Simulation summary

## Ga2InOs [Pc, No. 7]
r2SCAN results
calculated least direct gap: 0.82 eV

## HfSr2O4 [P21/c, No. 14]
HSE06 results
calculated least direct gap: 5.68 eV

## MgMnO2 [C2/m]
r2SCAN+U results
calculated least direct gap: 2.77 eV

## WOCl3 [P-421m, No. 113]
HSE06 results
calculated least direct gap: 1.43 eV

## Tl3CdSbO5 [P-1]
HSE06 results
calculated least direct gap: 2.31 eV

## Mn3BaO4 [P21, No. 4]
r2SCAN+U results
calculated least direct gap: 1.30 eV

## FeGa2S4 [P-3m1]
r2SCAN+rVV10 results
calculated least direct gap: 0.75 eV

## Nb2SiTe4 [P21/c, No. 14]
HSE06 results
calculated least direct gap: 0.67 eV